First-principles data

monoclinic Ge1 In4 Sn1 Te8 in C2/m
functional: r2SCAN+rVV10
remark: doubtful: the cells may differ in a second way, such as a distortion that only some of them made, so their differences needn't come from the stated change
computed band gap: 0.0 eV